First-principles data

compound; symmetry; system; functional; result
Ba2SrIn3Sn3H3; R3; -; HSE06; "density ρ 5.649 g/cm^3; mean nearest-neighbour (NN) spacing 2.362 angstrom; cell parameter a 8.199 angstrom; length of lattice vector c 16.15 angstrom; average bond length from Ba to its 3 closest atoms 2.808 angstrom; average bond length from Sr to its 3 closest atoms 2.674 angstrom"
Ca3Ga4Si2; -; (110) film, ca. 8 Å thick, in the ordered crystal's own setting, outermost Ca sites occupied by Sr; PBEsol; mean density of states in a window of roughly ±0.2 eV centred on EF 0.542 states/eV per atom